Computed values

compound  symmetry  system  theory  γ_surf [J m-2]
(102) NbSbS3 surface  Pnma  -  r2SCAN+rVV10  0.44
Ba2HgSn  Fm-3m  (111) surface  r2SCAN+rVV10  0.57
(100) GaAlTeSe2 surface  Cc  -  r2SCAN+rVV10  0.48
(10-13) CrRu3Si2 surface  P-3m1  -  DFT (r2SCAN)  2.47